Crystal	Space group	Theory	Result
KNbV2O8	Cmcm, No. 63	r2SCAN+rVV10	ρ 3.77 g/cc; decomposition energy (negative if stable) 26 meV atom⁻¹; atomization energy per atom 6.01 eV per atom
Bi2MnS4	C2/m, No. 12	r2SCAN+rVV10	max. atomic moment 4.33 μ_B; saturation magnetic polarisation Js 0.00 T; energy of the lowest non-ferromagnetic order relative to the ferromagnetic state -16 meV per magnetic atom